Simulation summary

At the r2SCAN meta-GGA level, magnesium at the Σ11 (113)[1-10] symmetric tilt boundary of body-centered cubic Mo (1 solute atom per 0.99 nm²) (remark: this method missed its lab check) shows an E_seg,min (from a bulk Mo substitutional site, negative if bound) of -1.16 eV.